First-principles data

Q: What does SOGGA give for K2PdH6 (Fm-3m)?
A: The computed smallest direct gap is 3.419 eV.

Q: What does HSE06 give for LaYO3 (P-6m2)?
A: The computed smallest direct gap is 3.519 eV and the hole mass (harmonic mean over directions) is 1.553 m_e.

Task: estimate the LDA result for C5H13O3P (P2_1/c).
Answer: computed smallest direct gap 4.758 eV

Q: What does TASK give for C3H5AuClN (P2_1/m) (at 4 GPa)?
A: The computed smallest direct gap is 4.224 eV.

Q: What does HSE06 give for stannite Ag2ZnSiSe4 (I-42m) (-0.5% biaxial strain in the (001) plane)?
A: The computed smallest direct gap is 1.525 eV, the energy relative to the unstrained cell is 0.258 meV/atom and the mean in-plane stress, positive in tension is -0.312 GPa.

Task: estimate the HSE06 result for Sn7SSe5Te (R3m) (on the lattice of Pb7SSe5Te).
Answer: computed smallest direct gap 0.504 eV

Task: estimate the DD-RSH-CAM result for 21H-SiC (-3% biaxial strain in the (0001) plane).
Answer: computed smallest direct gap 3.981 eV
In the lab, unstrained SiC (3C, F-43m) shows a smallest direct gap of 6.0 eV (298 K).

Task: estimate the PBEsol result for Ca4Mg2As2BiSb (Cm).
Answer: computed smallest direct gap 0.957 eV

Q: What does RS-DDH give for GeS2 (I-42d) (-1.5% uniaxial strain along [001])?
A: The computed smallest direct gap is 4.205 eV.

Q: What does OFR2 give for Mg2SnSi2O8 (C2/m)?
A: The computed smallest direct gap is 4.055 eV.

Task: estimate the HSE06 result for Bi12HfO20 (I23).
Answer: computed smallest direct gap 3.906 eV

Q: What does AK13 give for CaHfN2O8 (P-3)?
A: The computed smallest direct gap is 4.453 eV.